Simulation summary

Within DFT-r2SCAN, Ca3Mg7Al2 (R-3m, No. 166) is found to have a reflectance (450 nm) of 72 %, a reflectance (550 nm) of 72 %, a reflectance (633 nm) of 71 % and a reflectance (650 nm) of 71 %. Within r2SCAN+rVV10, C15H24CrN3 (R3, No. 146) is found to have an effective density of valence states at 300 K of 9.7e+20 per cm³, a distance to the next valence band of its spin of 0.01 eV and a distance to the valence top of the other spin of 0.90 eV.